Formula; System; Theory; Remark; Charge state stable throughout the bandgap of single-layer WS2 [e]
O vacancy in the near-interface region of amorphous HfO2 on a single WS2 layer; within non-crystalline HfO2, 1.1 Å from interface no. 1; HSE06+D3(BJ); "one site in one model; shallow levels aren't counted; the defect moves or rebonds away from this site; a lower structure may be missing"; 2